Computed values

DFT-r2SCAN predicts that the (100) surface of HoS (space group Fm-3m) has an adsorption energy of whole H2 in r2SCAN of -0.14 eV.

DFT-r2SCAN predicts that the (010) surface of IrAlO4 (space group Cmmm) has an adsorption energy of whole H2 in r2SCAN of -0.12 eV.

DFT-r2SCAN predicts that the (112) surface of ZrLa2CaO6 (space group P21/c) has an adsorption energy of whole H2 in r2SCAN of -0.16 eV.

DFT-r2SCAN gives the (10-119) surface of In2Th9As8 (space group R-3m) an adsorption energy of whole H2 in r2SCAN of -0.21 eV.

DFT-r2SCAN predicts that the (001) surface of Al2USi (space group P4/mmm) has an adsorption energy of whole H2 in r2SCAN of -0.14 eV.

DFT-r2SCAN predicts that the (001) surface of Ru2HfSi2 (space group I4/mmm) has an adsorption energy of whole H2 in r2SCAN of -0.33 eV.

DFT-r2SCAN gives the (10-1) surface of X2-yttrium orthosilicate an adsorption energy of whole H2 in r2SCAN of -0.15 eV.

DFT-r2SCAN gives the (331) surface of In3Au7Pd8 (space group Cmmm) an adsorption energy of whole H2 in r2SCAN of -0.28 eV.

DFT-r2SCAN predicts that the (100) surface of ZrBr2 (zirconium dibromide) (space group P-1) has an adsorption energy of whole H2 in r2SCAN of -0.16 eV.

DFT-r2SCAN gives the (110) surface of chalcopyrite silver gallium sulfide (space group I-42d) an adsorption energy of whole H2 in r2SCAN of -0.05 eV.

DFT-r2SCAN gives the (101) surface of LiNiAu6 (space group Pmmm) an adsorption energy of whole H2 in r2SCAN of -0.33 eV.

DFT-r2SCAN gives the (110) surface of Ga7InO12 (space group P-1) an adsorption energy of whole H2 in r2SCAN of -0.08 eV.

DFT-r2SCAN gives the (001) surface of AlGaMo (space group I41/amd) an adsorption energy of whole H2 in r2SCAN of -0.65 eV.

DFT-r2SCAN gives the (021) surface of CuRh7Ge8 (space group Pm) an adsorption energy of whole H2 in r2SCAN of -0.18 eV.

DFT-r2SCAN gives the (20-1) surface of La2O3 (space group C2/m) an adsorption energy of whole H2 in r2SCAN of -0.09 eV.

DFT-r2SCAN gives the (111) surface of AcN2 (space group C2/c) an adsorption energy of whole H2 in r2SCAN of -0.14 eV.

DFT-r2SCAN gives the (112) surface of Ga5AuTi2 (space group P4/mmm) an adsorption energy of whole H2 in r2SCAN of -0.43 eV.

DFT-r2SCAN gives the (010) surface of CeSi (space group Cmcm) an adsorption energy of whole H2 in r2SCAN of -0.18 eV.

DFT-r2SCAN predicts that the (102) surface of V2LaSr5O7N3 (space group P21) has an adsorption energy of whole H2 in r2SCAN of -0.16 eV.

DFT-r2SCAN gives the (001) surface of Ga8Pd3Tb3 (space group Immm) an adsorption energy of whole H2 in r2SCAN of -0.20 eV.

DFT-r2SCAN predicts that the (100) surface of MgNa2GeO4 (space group I-4) has an adsorption energy of whole H2 in r2SCAN of -0.20 eV.

DFT-r2SCAN predicts that the (001) surface of Y5SiSe4 (space group I4/m) has an adsorption energy of whole H2 in r2SCAN of -0.21 eV.

DFT-r2SCAN predicts that the (100) surface of SnMgK2O4 (space group I-4) has an adsorption energy of whole H2 in r2SCAN of -0.12 eV.

DFT-r2SCAN gives the (111) surface of ZrCa2O4 (space group Pbam) an adsorption energy of whole H2 in r2SCAN of -0.15 eV.

DFT-r2SCAN predicts that the (121) surface of Pd7CuS8 (space group P-4) has an adsorption energy of whole H2 in r2SCAN of -0.44 eV.